Computed values

formula & symmetry & functional & volume [Å³ per atom] \\
\hline
intermetallic Au$_4$MnCu & #10 & r²SCAN & 16.2 \\